DFT results

According to DFT (PBEsol), a (101̄0) slab of FeBa₃Sb₂O₆ (#164) (5.0-Å-thick slab) (remark: not the ground state) has a total magnetic moment per atom of 0.3 μB/atom.
According to HISS, neutral V_H in PdCs₂H₂ (#58) (supercell of 30 atoms) (remark: doubtful: the result may have an error that comes from the set-up or the analysis) has a highest spin moment of any atom of 0.045 μB.
At the hybrid DFT (HSE06) level, Ir₃V (#194) shows a calculated E_gap of 0.0 eV.
According to LAK, neutral V_As (site 1 of 2) in Al₇P₅As₂ (#160) (supercell of 56 atoms) has a highest spin moment of any atom of 0.085 μB.
At the r²SCAN+D3(BJ) level, TaOCl₂Br (#12) shows a calculated largest spacing between adjacent energy levels near the Fermi level of 3.088 eV and a calculated occupied-unoccupied gap of 3.088 eV.
At the PBE0 level, Te substituting for Br in HfCl2Br2 (P2/c) (1 in 12) (remark: doubtful) shows a calculated largest spacing between adjacent energy levels near the Fermi level of 2.093 eV.
According to rev-vdW-DF2, ordered TiS₁.₅Se₀.₅ (#6) has an average DOS within approximately ±0.4 eV of the Fermi level of 0.283 states/eV per atom.
According to DFT (PBEsol), VFeGa (I4mm) has a θD^el of 486.3 K.
According to PBEsol+DMFT, As_Li in NbLiO₂ (#194) (site fraction 1/8) has a maximum dynamically screened moment of a d shell in the paramagnetic state of 0.048 μB and a max. instantaneous d moment of 1.518 μB.
According to HSE12, a (110) slab of ordered Cd₀.₅Zn₀.₅Te (#26) (11.5-Å-thick slab) has a calculated E_gap of 2.5 eV.
At the DFT (r2SCAN) level, neutral In_Sb (4-fold site) in InPd₄Ca₂Sb₃ (#115) (30-atom supercell, referenced to the pure elements) shows a formation energy of -0.1 eV.
At the DFT (PBEsol) level, a (101) slab of MnZr₄ (#87) (8.9-Å-thick slab) shows a surface energy of 2.1 J m⁻².
According to DFT (r2SCAN), neutral Au_U in Cu₄AuU (#216) (supercell of 24 atoms) (remark: not the ground state; doubtful: the cells may be in different spin or electronic states, so their differences needn't come from the stated change) has an average DOS within approximately ±0.4 eV of the Fermi level of 0.623 states/eV per atom, a DOS spin polarization near EF of 37.73 %, a total magnetization of the cell of 7.164 μB and a highest spin moment of any atom of 2.210 μB.
According to DFT (PBEsol), a (110) slab of W₄Ta₅ (#139) (13.7-Å-thick slab) has an average DOS within approximately ±0.2 eV of the Fermi level of 0.857 states/eV per atom.
At the DFT (r2SCAN) level, Y5IrZn4 (P4/mmm) shows an average DOS within approximately ±0.2 eV of the Fermi level of 0.707 states/eV per atom.
At the r²SCAN+SOC level, La_Sc in ZnNiRuSc (#216) (site fraction 1/8) shows an average DOS within approximately ±0.4 eV of the Fermi level of 0.577 states/eV per atom.